First-principles data

We ran HSE06@PBE on Al2GaInO6 [R3, no. 146] and found that its calculated Eg^dir is 4.793 eV.
When BiO6Sr2Ta [I4/m, no. 87] is calculated with LDA, the lattice constant a is 5.796 Å, the c lattice constant is 8.508 Å, the ρ_calc is 7.683 g cm⁻³ and the mean nearest-neighbour distance is 2.125 Å.
When MgO [Fm-3m] (-2.4% uniaxial strain along [111], other dimensions held) is calculated with rigid-ion Morse (force field), the E_strain is 5.407 meV/atom and the uniaxial stress (+ tensile, − compressive) is -7.653 GPa.
We ran GFN1-xTB (tight binding) on CGe7 [C2/m, no. 12] ((001)-plane biaxial strain: +1.5%) and found that its mean atomic volume is 21.6 A^3/atom.